Task: estimate the DFT-HSE06 result for titanium-site magnesium adjacent to titanium-site magnesium in rutile titanium dioxide (q = -1, S = 1/2, approximately C1 symmetry) (remark: this charge is never the stable one).
Answer: total net spin on magnesium atoms 0.01 electrons, total net spin on oxygen atoms 1.01 electrons and total net spin on titanium atoms -0.02 electrons

Q: What does r2SCAN on HSE06 geometries give for magnesium-site zirconium in magnesium oxide (charge +1, spin 1/2, about D4h symmetry, nucleus: O with 5 Mg at 2.06 to 2.14 Å and 1 Zr at 2.18 Å, 2.18 Å from the atom with the most spin, mean of 4 alike)?
A: The eQV_zz/h at the ¹⁷O nucleus is -0.90 MHz and the net spin within the atom's Voronoi cell is 0.061 electrons.

Q: What does PBE0-D3(BJ)/SMD//B3LYP-D4 give for Si-O scission by HF(aq) in SiF₃-OHf(OH)₃ (Hf silicate cluster) (3 additional explicit water molecules, 1 M etchant, associative mechanism) (remark: this method missed its lab check; the change with temperature is unreliable; the metal has fewer neighbors than in many solids, so may react far more easily than its film; the metal may hold too few waters; forms with a further bridge, which can be much lower, were left out)?
A: The lg(k/s⁻¹) per bond from Eyring theory at 80 °C and c(etchant) = 1 mol/L is 7.0.

Task: estimate the r2SCAN+rVV10 result for the reaction SiHCl2* → SiCl2* + H* (decomposition of an adsorbed fragment; the group's H moves to a surface Si atom that is three or more bonds from its site, and its Si atom bonds to a surface Si atom that is bonded to its site) at neighbouring atoms of two dimers in one row (Si-SiHCl2 and Si-H) on otherwise uncovered silicon (001) surface with 2×1 periodicity (2.36 nm² simulation cell) (remark: the reference surface isn't in its lowest form; the reference surface relaxed to a lower form).
Answer: ZPE contribution to the activation energy -0.11 eV and ZPE correction to the reaction energy 0.00 eV

Task: estimate the optB86b-vdW on r2SCAN geometries result for vacancy-assisted niobium migration in RuTi (space group Pm3̄m) (on the Ti sublattice, in a pair with one Ti vacancy) (remark: not checked against measurements).
Answer: solute–vacancy binding energy (positive = attractive) 0.16 eV

Q: What does DFT-r2SCAN give for Re on Sr's site in cubic SrTiO3 (space group Pm-3m) (remark: the spin is unsure)?
A: The unpaired-electron count n_unp at a net charge of +5 is 0.0, the unpaired-electron count n_unp at a net charge of +4 is 1, the unpaired-electron count n_unp at a net charge of +3 is 2, the unpaired-electron count n_unp at a net charge of +1 is 2, the m_loc(Re), q = +4, PAW-sphere projection is 0.82 μB and the m_loc(Re), q = +3, PAW-sphere projection is 1.62 μB.

Task: estimate the r2SCAN molecular dynamics result for a knocked-on tellurium atom in antimony(III) telluride (tetradymite structure, PKA bonded to 3 Sb, 140-atom supercell at 0 K, r2SCAN+rVV10 lattice constants, recoil direction [0.68 -1 0.32 0.05], 28° off the nearest bond direction, impact parameter 1.2 Å to the Te atom 4.1 Å ahead, single trajectory at a PKA energy of 18.8 eV).
Answer: PKA kinetic energy at t = 885 fs 0.18 eV

Q: What does DFT-HSE06 give for interstitial Pt in Ga3AlP4 (space group P-43m) (an ordered alloy, with the pure elements as reservoirs) (remark: a lower state may be missing; a hybrid suits this metal reservoir poorly; not checked against measurements)?
A: The defect formation enthalpy with the Fermi energy at midgap is 1.61 eV, the ground-state defect charge for E_F − E_V = E_g/2 is 0.00 e, the E_form at the VBM (q = +1) is 1.13 eV and the E_form at the VBM (q = 0) is 1.61 eV.

Q: What does transition-state theory on RPBE//r2SCAN+rVV10 give for the reaction NH2* → NH* + H* (decomposition of an adsorbed fragment; the group's H moves to a surface C atom that is two bonds from its site) at two neighbouring top atoms (C-NH2 and bare C) on otherwise H-covered diamond(111) (0.88 nm² cell) (remark: r2SCAN+rVV10 missed its lab check on barriers)?
A: The base-10 logarithm of the rate constant in s⁻¹ for crossing the activation barrier at 700 °C is 7.1, the base-10 logarithm of the rate constant in s⁻¹ for crossing the activation barrier at 900 °C is 8.1 and the base-10 logarithm of the rate constant in s⁻¹ for crossing the activation barrier at 1100 °C is 8.8.

Q: What does r2SCAN+rVV10 give for polar orthorhombic (Pca21) ZrO₂ with Nd on 6.25% of the cation sites and compensating vacancies on 1.56% of the O sites (biaxially strained (-2%) (111) film, single Zr₃₀Nd₂O₆₃ SQS, coherent polarization reversal, O-crossing path through Pbcm (cation planes traversed)) (remark: not checked against measurements)?
A: The polarization switching barrier is 113.1 meV per formula unit, the energy difference between the reversed and initial states at fixed dopant positions is 9.8 meV per formula unit, the ½ΔP on switching, c-axis component is 64.5 μC/cm² and the OOP spontaneous polarization is 38.5 μC/cm².

Task: estimate the DFT-r2SCAN result for silver at the coincidence-lattice interface between Mo(110) and the N-terminated (0001̄) face of wurtzite-structure AlN (areal solute density 1/0.84 nm⁻², commensurate 6:5 surface cells, θ = 19.5°, ε(AlN) = 1.4%, -0.6%) (remark: not checked against measurements; an idealized interface, with no sites tried inside the AlN).
Answer: min E_seg vs. substitutional solute in bulk Mo (E_seg < 0: segregation favored) -1.18 eV

Q: What does RPBE//r2SCAN+rVV10 give for the removal of one surface atom as AuF(g) on initially bare Au(111), after adsorbing 20.6 F per nm² (0.87 nm² cell) (remark: not checked against measurements; a rebuilt layer, which a real surface needn't reach; an upper bound)?
A: The lowest-energy removal cost among the sites examined, any ligands taken off the surface is 2.36 eV.

Q: What does RPBE//rev-vdW-DF2 give for SiH2Cl2 adsorbed on Ru/Si-terminated CsCl-type RuSi(110) precovered with 3.1 PF3 per nm² (periodic surface cell of 0.97 square nanometres) (remark: the same calculation in rev-vdW-DF2 missed its lab check on clean surfaces; it may split as it lands)?
A: The E_ads (negative if bound) is 0.06 eV.

Q: What does transition-state theory on rev-vdW-DF2//r2SCAN+rVV10 give for the reaction O-H* + SiH4 → O-SiH3* + H2 (first ligand exchange) on hydroxylated monoclinic HfO₂(1̄11) surface bearing 2.3 terminal OH and 2.3 bridging OH per nm² (computational cell spanning 1.31 nm^2) (remark: r2SCAN+rVV10 missed its lab check on barriers; the saddle may be that of another motion)?
A: The log10(r/s⁻¹) per free site from the gas at 1 Torr and 100 °C is -3.3, the log10(r/s⁻¹) per free site from the gas at 1 Torr and 200 °C is -2.4, the log10(r/s⁻¹) per free site from the gas at 1 Torr and 300 °C is -1.7, the log10(r/s⁻¹) per free site from the gas at 1 Torr and 400 °C is -1.3 and the log10 of the first-order rate constant in s⁻¹ for barrier crossing from the adsorbed state at 100 °C is 6.7.

Q: What does RPBE at r2SCAN's lattice give for a vacant silicon site adjacent to carbon on the silicon site in 3C-silicon carbide (space group F4̄3m) (3C, q = -1, Cs symmetry)?
A: The length of the defect's shortest C-C bond is 1.569 Å.

Q: What does DFT-PBEsol give for Sc,Mo-codoped polar orthorhombic Hf₀.₅Zr₀.₅O₂ (Pca2₁) with 12.5% Sc and 6.25% Mo on the cation sites (σ = 0, single SQS configuration, Hf₁₃Zr₁₃Sc₄Mo₂O₆₄) (remark: not checked against measurements)?
A: The ⟨ε_∞⟩ is 5.56.